Compound  Symmetry  Theory  O K-edge XLD [Mb]  Bethe-Salpeter exciton binding energy E_b of the first O 1s absorption peak [eV]
Ga4SnO8  C2/m  BSE on r²SCAN  2.83  -2.2
Zn2BeO3  Imm2, orthorhombic  BSE on r²SCAN  0.94  -1.8
baddeleyite-type tantalum oxynitride  -  BSE on r²SCAN  1.13  0.0
Dy3SbO3  C2/m, monoclinic  BSE on r²SCAN  2.28  0.3
thortveitite-type indium disilicate  -  BSE on r²SCAN  2.598  0.0
Rb2Zn2O3  C2/m, monoclinic  BSE on r²SCAN  2.06  -1.3
ordered Ba1.5Sr0.5CaWO6  Pm, monoclinic  BSE on r²SCAN  1.18  1.7
hexagonal lanthanum oxysulfide  -  BSE on r²SCAN  1.19  0.8
B2S2O9  C2, monoclinic  BSE on r²SCAN  3.90  4.0
Dy3BiO3  C2/m, monoclinic  BSE on r²SCAN  2.36  0.3
AgBiOS  P4/nmm, tetragonal  BSE on r²SCAN  0.354  -1.9
bixbyite lanthanum oxide  -  BSE on r²SCAN  0.00  0.2